Calculated properties

When Ga₂In₄As₃Sb₃ (P3m1) (-0.5% [1-100] uniaxial strain) is calculated with DFT-r2SCAN, the cell length a is 4.369 Å, the c is 21.59 Å, the mass per unit volume is 5.514 g/cm3, the average distance from each atom to its closest neighbor is 2.639 Å, the smallest first-neighbour distance of arsenic is 2.470 Å and the distance from arsenic to the furthest atom in its first coordination sphere is 2.672 Å. When PtTa₄ (C2/m) is calculated with DFT-r2SCAN, the mean bond length at the Ta site for 14-fold coordination is 3.007 Å. We ran DFT-HSE06 on Zn₃V (Fm-3m) (remark: doubtful: differences from other cells or methods may come from unequal k-meshes, smearings or other settings) and found that its max. atomic spin moment m_s is 2.464 μB. When VTi₂Si₃ (Amm2) ((100) in-plane biaxial strain of -0.8%) is calculated with DFT-r2SCAN, the V/N is 13.7 A^3/atom. When LaGeN₂F (Cmcm) (uniaxial ε_[100] = -2.4%, ε_⊥ = 0) is calculated with DFT-r2SCAN, the E_strained − E_unstrained is 3.747 meV atom⁻¹ and the stress along the uniaxial loading direction (positive for tension) is -3.181 GPa. When Ag₂NiLa₃ (P4/mmm) is calculated with DFT-r2SCAN (remark: without LO-TO splitting), the top zone-centre optical mode is 111 1/cm. We ran DFT-r2SCAN on BaAuNaTeSe (P2) (uniaxial ε_[010] = -2.4%, ε_⊥ = 0) (remark: without LO-TO splitting) and found that its top zone-centre optical mode is 226 1/cm. When Au₃Mo (P6₃/mmc) is calculated with DFT-PBEsol (remark: without LO-TO splitting), the top zone-centre optical mode is 200 1/cm. When Zn₂AgAu₂Ba (P-3m1) is calculated with DFT-PBEsol (remark: without LO-TO splitting), the top zone-centre optical mode is 170 1/cm. When Ru₄CrTa₃ (Im-3m) is calculated with PBEsol+SOC, the total magnetic moment per atom is 0.48 μB/atom. When ScSbSeTe₂ (C2/m) is calculated with HSE06+D3(BJ), the V/N is 27.9 A^3/atom. We ran DFT-PBEsol on MoC (molybdenum monocarbide) (Cmcm) (under 12 GPa pressure) and found that its DOS near E_F (about ±0.2 eV) is 0.457 states/eV per atom and its average Fermi velocity is 6.141 10⁵ m/s.